DFT results

compound & symmetry & functional & result \\
\hline
danburite (CaSi$_2$B$_2$O$_8$) & - & HSE06 & calculated E$_{gap}$ 7.68 eV \\
Nb$_5$Os (0 0 1) & No. 65 & r2SCAN & r2SCAN E$_{ads}$(N$_2$, molecular) -2.73 eV \\